Formula & Symmetry & System & Method & Work function [eV] \\
\hline
Y₂Ir₃Ga(101̄0) & P6₃/mmc & 14.2 Å thick film & HISS & 3.4 \\
CaLa₂Te₃(101̄0) & P3̄m1 & 11.7 Å thick film & v2-sregTM & 3.3 \\
RuPS & P21/c & (001) surface, 5.4 Å film & r²SCAN & 5.1 \\
HfGeSe(1 0 0) & P4/nmm & 7.4 Å thick film & PBEsol & 4.5 \\
Y₄Ag(1 0 1) & I4/mmm & 10.4 Å thick film & WC & 2.3 \\
FeCo₂Pt & - & slab model of the (100) surface, about 7 Å thick, with ruthenium in place of the outermost iron & r²SCAN & 4.8 \\
Ir₆Al₂B & - & slab model of the (111) surface, ~9 Å thick, indexed on the ordered crystal's axes & MS-PBEl & 5.4 \\
BaCaLa(1 0 0) & P4/nmm & 7.8 Å thick film & r2SCAN+SOC & 2.6 \\